Computed values

Q: What does r²SCAN give for CaZn3F8 (Cm) (remark: signs depend on the cell's orientation)?
A: The second harmonic generation (SHG) coefficient d$_{12}$ is -0.19 pm/V, the second harmonic generation (SHG) coefficient d$_{11}$ is 0.15 pm/V, the second harmonic generation (SHG) coefficient d$_{32}$ is -0.10 pm/V, the second harmonic generation (SHG) coefficient d$_{31}$ is 0.07 pm/V, the second harmonic generation (SHG) coefficient d$_{13}$ is 0.05 pm/V and the second harmonic generation (SHG) coefficient d$_{33}$ is -0.03 pm/V.

Q: What does r²SCAN give for Nb$_2$MoO$_8$ (P1) (remark: signs depend on the cell's orientation)?
A: The second harmonic generation (SHG) coefficient d$_{11}$ is -9.51 pm/V, the second harmonic generation (SHG) coefficient d$_{22}$ is -6.26 pm/V, the second harmonic generation (SHG) coefficient d$_{23}$ is -3.92 pm/V, the second harmonic generation (SHG) coefficient d$_{13}$ is -3.44 pm/V, the second harmonic generation (SHG) coefficient d$_{33}$ is -2.37 pm/V and the second harmonic generation (SHG) coefficient d$_{16}$ is -0.93 pm/V.

Task: estimate the r²SCAN result for Zn2GeSe4 (I-4) (remark: signs depend on the cell's orientation).
Answer: second harmonic generation (SHG) coefficient d$_{14}$ 51.3 pm/V and second harmonic generation (SHG) coefficient d$_{31}$ -9.20 pm/V

Task: estimate the r²SCAN result for GaNbF$_6$ (P312) (remark: signs depend on the cell's orientation).
Answer: second harmonic generation (SHG) coefficient d$_{22}$ -1.98 pm/V

Q: What does r²SCAN give for weberite-type Y$_3$TaO$_7$ (C222$_1$) (remark: signs depend on the cell's orientation)?
A: The second harmonic generation (SHG) coefficient d$_{14}$ is -0.15 pm/V.

Q: What does r²SCAN give for Mg$_3$MoN$_4$ (Pmn2$_1$) (remark: signs depend on the cell's orientation)?
A: The second harmonic generation (SHG) coefficient d$_{31}$ is 4.84 pm/V, the second harmonic generation (SHG) coefficient d$_{32}$ is 4.49 pm/V and the second harmonic generation (SHG) coefficient d$_{33}$ is -2.76 pm/V.

Task: estimate the r²SCAN result for Ba$_7$SrTi$_8$O$_{24}$ (I4mm) (remark: signs depend on the cell's orientation).
Answer: second harmonic generation (SHG) coefficient d$_{31}$ -10.9 pm/V and second harmonic generation (SHG) coefficient d$_{33}$ -9.02 pm/V

Task: estimate the r²SCAN result for half-Heusler LiMgAs (remark: signs depend on the cell's orientation).
Answer: second harmonic generation (SHG) coefficient d$_{14}$ -16.3 pm/V

Task: estimate the r²SCAN result for AlTaO$_4$ (Pnc2) (remark: signs depend on the cell's orientation).
Answer: second harmonic generation (SHG) coefficient d$_{33}$ -2.51 pm/V, second harmonic generation (SHG) coefficient d$_{32}$ 1.64 pm/V and second harmonic generation (SHG) coefficient d$_{31}$ -0.34 pm/V

Task: estimate the r²SCAN result for YBiSe3 (R3m) (remark: signs depend on the cell's orientation).
Answer: second harmonic generation (SHG) coefficient d$_{22}$ 89.3 pm/V, second harmonic generation (SHG) coefficient d$_{33}$ -85.6 pm/V and second harmonic generation (SHG) coefficient d$_{31}$ 51.5 pm/V

Task: estimate the r²SCAN result for NbN2F5 (Imm2) (remark: signs depend on the cell's orientation).
Answer: second harmonic generation (SHG) coefficient d$_{33}$ 0.85 pm/V, second harmonic generation (SHG) coefficient d$_{31}$ -0.33 pm/V and second harmonic generation (SHG) coefficient d$_{32}$ -0.31 pm/V

Task: estimate the r²SCAN result for AlVO$_4$ (P6$_3$mc) (remark: signs depend on the cell's orientation).
Answer: second harmonic generation (SHG) coefficient d$_{33}$ -3.09 pm/V and second harmonic generation (SHG) coefficient d$_{31}$ 1.75 pm/V

Q: What does r²SCAN give for MgHgSi$_2$P$_4$ (I$\bar{4}$) (remark: signs depend on the cell's orientation)?
A: The second harmonic generation (SHG) coefficient d$_{14}$ is -74.7 pm/V and the second harmonic generation (SHG) coefficient d$_{31}$ is 2.57 pm/V.

Task: estimate the r²SCAN result for K$_3$Nb(O$_2$)$_4$ (I$\bar{4}$2m) (remark: signs depend on the cell's orientation).
Answer: second harmonic generation (SHG) coefficient d$_{14}$ -0.61 pm/V

Q: What does r²SCAN give for SiPN$_3$ (P2$_1$) (remark: signs depend on the cell's orientation)?
A: The second harmonic generation (SHG) coefficient d$_{23}$ is -2.20 pm/V, the second harmonic generation (SHG) coefficient d$_{22}$ is 1.99 pm/V, the second harmonic generation (SHG) coefficient d$_{16}$ is -1.27 pm/V and the second harmonic generation (SHG) coefficient d$_{14}$ is -0.02 pm/V.

Task: estimate the r²SCAN result for Ag3AsSe3 (R3c) (remark: signs depend on the cell's orientation).
Answer: second harmonic generation (SHG) coefficient d$_{22}$ -32.6 pm/V, second harmonic generation (SHG) coefficient d$_{31}$ -21.5 pm/V and second harmonic generation (SHG) coefficient d$_{33}$ 18.9 pm/V

Task: estimate the r²SCAN result for Lu$_2$(CN$_2$)$_3$ (R32) (remark: signs depend on the cell's orientation).
Answer: second harmonic generation (SHG) coefficient d$_{11}$ 3.67 pm/V

Task: estimate the r²SCAN result for Bi$_3$GaO$_6$ (Cmc2$_1$) (remark: signs depend on the cell's orientation).
Answer: second harmonic generation (SHG) coefficient d$_{31}$ 5.70 pm/V, second harmonic generation (SHG) coefficient d$_{32}$ 5.48 pm/V and second harmonic generation (SHG) coefficient d$_{33}$ -1.30 pm/V

Q: What does r²SCAN give for Sr14Sn3As12 (R3) (remark: signs depend on the cell's orientation)?
A: The second harmonic generation (SHG) coefficient d$_{31}$ is -52.9 pm/V, the second harmonic generation (SHG) coefficient d$_{22}$ is -28.1 pm/V, the second harmonic generation (SHG) coefficient d$_{33}$ is -12.4 pm/V and the second harmonic generation (SHG) coefficient d$_{11}$ is -9.42 pm/V.

Q: What does r²SCAN give for ScAsO3 (R3m) (remark: signs depend on the cell's orientation)?
A: The second harmonic generation (SHG) coefficient d$_{33}$ is 6.22 pm/V, the second harmonic generation (SHG) coefficient d$_{22}$ is 6.13 pm/V and the second harmonic generation (SHG) coefficient d$_{31}$ is -1.23 pm/V.

Task: estimate the r²SCAN result for V$_2$O$_5$ (Cc) (remark: signs depend on the cell's orientation).
Answer: second harmonic generation (SHG) coefficient d$_{11}$ 25.1 pm/V, second harmonic generation (SHG) coefficient d$_{33}$ 18.8 pm/V, second harmonic generation (SHG) coefficient d$_{13}$ -6.27 pm/V, second harmonic generation (SHG) coefficient d$_{12}$ 4.74 pm/V, second harmonic generation (SHG) coefficient d$_{32}$ 3.89 pm/V and second harmonic generation (SHG) coefficient d$_{31}$ 3.84 pm/V

Q: What does r²SCAN give for SbP$_3$O$_9$ (Cc) (remark: signs depend on the cell's orientation)?
A: The second harmonic generation (SHG) coefficient d$_{33}$ is 1.81 pm/V, the second harmonic generation (SHG) coefficient d$_{13}$ is -0.48 pm/V, the second harmonic generation (SHG) coefficient d$_{31}$ is -0.22 pm/V, the second harmonic generation (SHG) coefficient d$_{11}$ is -0.21 pm/V, the second harmonic generation (SHG) coefficient d$_{32}$ is -0.18 pm/V and the second harmonic generation (SHG) coefficient d$_{12}$ is -0.15 pm/V.

Task: estimate the r²SCAN result for Zn$_2$In$_2$O$_5$ (R3m) (remark: signs depend on the cell's orientation).
Answer: second harmonic generation (SHG) coefficient d$_{22}$ 1.55 pm/V, second harmonic generation (SHG) coefficient d$_{33}$ -1.42 pm/V and second harmonic generation (SHG) coefficient d$_{31}$ -0.11 pm/V

Q: What does r²SCAN give for DyAl$_3$Cl$_{12}$ (P3$_1$12) (remark: signs depend on the cell's orientation)?
A: The second harmonic generation (SHG) coefficient d$_{22}$ is -0.16 pm/V.